First-principles data

We ran PBEsol ΔSCF on r2SCAN+rVV10 geometries on a surface Zr atom (bonded to 6 O, and to O of the adsorbate; 1.4 Å below the adsorbate-free surface's top heavy atom) beside adsorbed atomic O on bare monoclinic ZrO2(-111) (coverage 0.75 per nm²) (remark: its lab check passed, but had no case like this; its calibration, in a metal, may not carry over; less sure for a transition metal in a compound) and found that its Zr 3d5/2 BE (vs. E_vac of the adsorbate-free surface, one-point calibration to experiment) is 186.63 eV.